Q: What does r2SCAN meta-GGA give for an O atom (bonded to 3 Ga; 2.63 Å from the defect) at interstitial H (charge +1; as a hydroxyl; nearest metals Ga at 2.4 Å, Ga at 2.4 Å, Ga at 2.8 Å, Ga at 3.0 Å and Ga at 3.1 Å) in amorphous Ga-Zn-O with Ga:Zn = 5:1 (remark: such values missed their lab check; a learned potential made the glass)?
A: The quadrupole coupling C_Q of ¹⁷O is 2.57 MHz and the field-gradient asymmetry η is 0.54.

Task: estimate the r2SCAN meta-GGA result for an O atom (bonded to 3 Zn; to 4 Zn without the defect; 2.07 Å from the defect) at interstitial H (charge -1; as a hydroxyl; nearest metals Zn at 2.4 Å, Zn at 2.4 Å, Zn at 2.5 Å, Zn at 2.6 Å and Zn at 2.6 Å) in amorphous In-Zn oxide (In:Zn = 1:5) (remark: such values missed their lab check; a learned potential made the glass; it may ionize in a larger cell; metals trap two of the electrons, and in HSE06 such forms are almost never as stable as charge +1; includes a lasting rearrangement of the glass).
Answer: quadrupole coupling C_Q of ¹⁷O 3.18 MHz and field-gradient asymmetry η 0.69

Task: estimate the r2SCAN meta-GGA result for an O atom (bonded to 1 In and 2 Ga; 2.78 Å from the defect) at an O vacancy (charge +2; the missing O was bonded to 3 Ga; nearest metals Ga at 1.7 Å, Ga at 2.1 Å, Ga at 2.2 Å, Ga at 2.5 Å and Ga at 3.3 Å) in amorphous In-Ga-O with In:Ga = 1:5 (remark: such values missed their lab check; a learned potential made the glass).
Answer: quadrupole coupling C_Q of ¹⁷O 5.30 MHz and field-gradient asymmetry η 0.52

Q: What does LAK on r²SCAN geometries give for an O atom (bonded to 4 Zn at 1.93 to 2.11 Å) in amorphous Ga-Zn-O with Ga:Zn = 1:5 (defect-free, quenched sample 4) (remark: such values missed their lab check; a learned potential made the glass)?
A: The quadrupole coupling C_Q of ¹⁷O is -2.23 MHz.

Q: What does HSE06 on r²SCAN geometries give for an O atom (bonded to 3 In and 1 Ga; 3.73 Å from the defect) at interstitial H (charge -1; as a hydroxyl; nearest metals Ga at 2.4 Å, Zn at 2.4 Å, In at 2.5 Å, In at 2.8 Å and Ga at 3.3 Å) in a-InGaZnO₄ model prepared by cooling at 3 K/ps (remark: such values missed their lab check; a learned potential made the glass; it may ionize in a larger cell; metals trap two of the electrons, and in HSE06 such forms are almost never as stable as charge +1; includes a lasting rearrangement of the glass)?
A: The quadrupole coupling C_Q of ¹⁷O is -2.19 MHz.

Task: estimate the r²SCAN with semicore states result for an O atom (bonded to 1 Ga and 3 Zn at 1.90 to 2.12 Å) in amorphous Ga-Zn-O with Ga:Zn = 1:1 (defect-free, quenched sample 8) (remark: such values missed their lab check; a learned potential made the glass).
Answer: quadrupole coupling C_Q of ¹⁷O -1.46 MHz

Task: estimate the LAK on r²SCAN geometries result for an O atom (bonded to 4 Zn; 3.16 Å from the defect) at an O vacancy holding two H (charge +2; as one H on metal and a hydroxyl; the missing O was bonded to 4 Zn; nearest metals Zn at 1.8 Å, Zn at 1.9 Å, Zn at 2.1 Å, Zn at 2.4 Å and Zn at 3.4 Å) in amorphous Ga-Zn-O with Ga:Zn = 1:2 (remark: such values missed their lab check; a learned potential made the glass; the sign means little, as η is near 1).
Answer: quadrupole coupling C_Q of ¹⁷O 2.05 MHz

Task: estimate the HSE06 on r²SCAN geometries result for an O atom (bonded to 2 Ga and 1 Zn; 3.78 Å from the defect) at interstitial H (charge -1; as a hydroxyl; nearest metals Zn at 2.3 Å, Ga at 2.6 Å, In at 2.7 Å, In at 2.7 Å and In at 2.8 Å) in a-InGaZnO (In:Ga:Zn = 1:2:1) (remark: such values missed their lab check; a learned potential made the glass; metals trap two of the electrons, and in HSE06 such forms are almost never as stable as charge +1; includes a lasting rearrangement of the glass).
Answer: quadrupole coupling C_Q of ¹⁷O 6.29 MHz

Task: estimate the r2SCAN meta-GGA result for an O atom (bonded to 3 In and 1 Zn; 3.02 Å from the defect) at an O vacancy with one H 3.7 Å away (charge -1; as H on metal; the missing O was bonded to 1 In and 2 Zn; the metals nearest to the vacant site are Zn at 1.7 Å, In at 1.8 Å, Zn at 1.8 Å, Zn at 3.0 Å and In at 3.4 Å) in amorphous In-Zn oxide (In:Zn = 2:1) (remark: such values missed their lab check; a learned potential made the glass; it may ionize in a larger cell; metals trap two of the electrons, and in HSE06 such forms are almost never as stable as charge +1).
Answer: quadrupole coupling C_Q of ¹⁷O 2.41 MHz and field-gradient asymmetry η 0.79

Task: estimate the r2SCAN meta-GGA result for an O atom (bonded to 3 In and 1 Ga; 3.03 Å from the defect) at interstitial H (charge -1; as a hydroxyl; nearest metals In at 2.5 Å, Ga at 2.6 Å, In at 2.6 Å, In at 2.7 Å and In at 3.3 Å) in amorphous In-Ga-O with In:Ga = 2:1 (remark: such values missed their lab check; a learned potential made the glass; metals trap two of the electrons, and in HSE06 such forms are almost never as stable as charge +1).
Answer: quadrupole coupling C_Q of ¹⁷O 3.05 MHz and field-gradient asymmetry η 0.40

Task: estimate the HSE06 on r²SCAN geometries result for an O atom (bonded to 3 In and 1 Zn; 3.02 Å from the defect) at interstitial H (charge -1; as a hydroxyl; nearest metals Zn at 2.5 Å, Zn at 2.5 Å, In at 2.6 Å, In at 2.9 Å and In at 3.1 Å) in amorphous In-Zn-O with In:Zn = 1:1 (remark: such values missed their lab check; a learned potential made the glass; it may ionize in a larger cell; metals trap two of the electrons, and in HSE06 such forms are almost never as stable as charge +1; includes a lasting rearrangement of the glass).
Answer: quadrupole coupling C_Q of ¹⁷O -2.11 MHz

Task: estimate the LAK on r²SCAN geometries result for an O atom (bonded to 2 Ga and 1 Zn; 2.87 Å from the defect) (the higher in coupling of 2 such) at an O vacancy holding one H (charge +1; as H on metal; the missing O was bonded to 1 Ga and 3 Zn; nearest metals Ga at 1.8 Å, Zn at 2.0 Å, Zn at 2.3 Å, Zn at 2.8 Å and Ga at 3.4 Å) in a-InGaZnO (In:Ga:Zn = 1:3:6) (remark: such values missed their lab check; a learned potential made the glass).
Answer: quadrupole coupling C_Q of ¹⁷O 4.75 MHz

Task: estimate the r2SCAN meta-GGA result for an O atom (bonded to 2 Ga and 1 Zn; 3.89 Å from the defect) at an O vacancy with one H 2.6 Å away (charge -1; as H on metal; the missing O was bonded to 3 Ga; the metals nearest to the vacant site are Ga at 1.4 Å, Ga at 1.6 Å, Ga at 2.2 Å, Ga at 3.4 Å and Zn at 3.4 Å) in amorphous Ga-Zn-O with Ga:Zn = 2:1 (remark: such values missed their lab check; a learned potential made the glass; metals trap two of the electrons).
Answer: quadrupole coupling C_Q of ¹⁷O 6.03 MHz and field-gradient asymmetry η 0.22

Task: estimate the LAK on r²SCAN geometries result for an O atom (bonded to 1 In and 2 Ga; to 2 In and 1 Ga without the defect; 3.18 Å from the defect) at an O vacancy with one H 4.3 Å away (charge +1; as H on metal; the missing O was bonded to 1 In and 2 Ga; the metals nearest to the vacant site are Ga at 1.9 Å, In at 2.0 Å, Ga at 2.3 Å, In at 2.9 Å and Ga at 3.5 Å) in amorphous In-Ga-O with In:Ga = 1:2 (remark: such values missed their lab check; a learned potential made the glass).
Answer: quadrupole coupling C_Q of ¹⁷O -4.53 MHz

Task: estimate the r2SCAN meta-GGA result for an O atom (bonded to 1 In and 2 Ga; 3.83 Å from the defect) at interstitial H (charge -1; as H on metal; nearest metals Ga at 1.6 Å, Ga at 2.1 Å, In at 3.1 Å, Ga at 3.3 Å and Ga at 3.4 Å) in amorphous In-Ga-Zn oxide (In:Ga:Zn = 1:4:1) (remark: such values missed their lab check; a learned potential made the glass; usually not the lowest form at this charge; includes a lasting rearrangement of the glass).
Answer: quadrupole coupling C_Q of ¹⁷O 6.19 MHz and field-gradient asymmetry η 0.44

Q: What does LAK on r²SCAN geometries give for an O atom (bonded to 2 In and 2 Ga; 2.47 Å from the defect) at an O vacancy with one H 3.5 Å away (charge -1; as H on metal; the missing O was bonded to 2 In and 1 Zn; the metals nearest to the vacant site are In at 1.6 Å, Zn at 1.7 Å, Zn at 1.8 Å, In at 3.6 Å and Zn at 4.0 Å) in a-InGaZnO (In:Ga:Zn = 2:1:2) (remark: such values missed their lab check; a learned potential made the glass; metals trap two of the electrons, and in HSE06 such forms are almost never as stable as charge +1)?
A: The quadrupole coupling C_Q of ¹⁷O is 2.87 MHz.

Task: estimate the r²SCAN with semicore states result for an O atom (bonded to 3 In and 1 Zn at 1.98 to 2.21 Å) in a-InGaZnO (In:Ga:Zn = 1:3:2) (defect-free, quenched sample 6) (remark: such values missed their lab check; a learned potential made the glass; the sign means little, as η is near 1).
Answer: quadrupole coupling C_Q of ¹⁷O 2.21 MHz

Task: estimate the LAK on r²SCAN geometries result for an O atom (bonded to 3 In and 1 Zn; 2.66 Å from the defect) at interstitial H (charge -1; as a hydroxyl; nearest metals In at 2.4 Å, In at 2.7 Å, In at 2.8 Å, Ga at 2.9 Å and In at 3.4 Å) in a-InGaZnO (In:Ga:Zn = 10:1:1) (remark: such values missed their lab check; a learned potential made the glass; the structure isn't a minimum in HSE06; it may ionize in a larger cell; metals trap two of the electrons, and in HSE06 such forms are almost never as stable as charge +1; includes a lasting rearrangement of the glass).
Answer: quadrupole coupling C_Q of ¹⁷O -2.06 MHz

Task: estimate the LAK on r²SCAN geometries result for an O atom (neighbours Ga at 1.89 Å (which has 4 O), Ga at 1.89 Å (4 O), In at 2.27 Å (5 O), In at 2.28 Å (6 O); 2.49 Å from the defect) at an O vacancy (charge +2; the missing O was bonded to 3 In and 1 Ga; nearest metals Ga at 2.3 Å, In at 2.6 Å, In at 2.6 Å, In at 2.6 Å and Zn at 2.7 Å) in a-InGaZnO (In:Ga:Zn = 4:1:1) (remark: such values missed their lab check; a learned potential made the glass).
Answer: quadrupole coupling C_Q of ¹⁷O 1.98 MHz and field-gradient asymmetry η 0.79

Q: What does LAK on r²SCAN geometries give for an O atom (bonded to 4 In at 2.06 to 2.27 Å) in amorphous In-Ga oxide (In:Ga = 3:1) (defect-free, quenched sample 5) (remark: such values missed their lab check; a learned potential made the glass)?
A: The quadrupole coupling C_Q of ¹⁷O is -1.44 MHz.

Task: estimate the r2SCAN meta-GGA result for an O atom (bonded to 2 In and 2 Zn; 3.17 Å from the defect) at an O vacancy holding one H (charge +1; as H on metal; the missing O was bonded to 1 In and 3 Zn; nearest metals Zn at 1.8 Å, Zn at 2.0 Å, In at 2.4 Å, Zn at 2.5 Å and Zn at 3.0 Å) in amorphous In-Zn oxide (In:Zn = 1:3) (remark: such values missed their lab check; a learned potential made the glass).
Answer: quadrupole coupling C_Q of ¹⁷O -3.13 MHz and field-gradient asymmetry η 0.37

Q: What does HSE06 on r²SCAN geometries give for an O atom (bonded to 2 In, 1 Ga and 1 Zn; to 2 In, 1 Ga and 2 Zn without the defect; 3.17 Å from the defect) at interstitial H (charge -1; as a hydroxyl; nearest metals Zn at 2.5 Å, Ga at 2.7 Å, Zn at 2.7 Å, In at 2.9 Å and In at 2.9 Å) in a-InGaZnO (In:Ga:Zn = 2:1:3) (remark: such values missed their lab check; a learned potential made the glass; it may ionize in a larger cell; metals trap two of the electrons, and in HSE06 such forms are almost never as stable as charge +1; includes a lasting rearrangement of the glass)?
A: The quadrupole coupling C_Q of ¹⁷O is -1.21 MHz.

Q: What does r2SCAN meta-GGA give for an O atom (bonded to 1 In and 2 Ga; 2.72 Å from the defect) at interstitial H (charge -1; as H on metal; nearest metals In at 1.7 Å, In at 3.0 Å, Ga at 3.1 Å, Ga at 3.3 Å and Ga at 3.6 Å) in amorphous In-Ga-Zn oxide (In:Ga:Zn = 2:3:1) (remark: such values missed their lab check; a learned potential made the glass; usually not the lowest form at this charge)?
A: The quadrupole coupling C_Q of ¹⁷O is 5.60 MHz and the field-gradient asymmetry η is 0.27.

Q: What does HSE06 on r²SCAN geometries give for an O atom (bonded to 2 Ga; 2.67 Å from the defect) at interstitial H (charge -1; as a hydroxyl; nearest metals Ga at 2.3 Å, Ga at 2.3 Å, Ga at 2.4 Å, Ga at 2.5 Å and Ga at 2.9 Å) in amorphous Ga₂O₃ (remark: such values missed their lab check; a learned potential made the glass; metals trap two of the electrons; includes a lasting rearrangement of the glass)?
A: The quadrupole coupling C_Q of ¹⁷O is -5.71 MHz.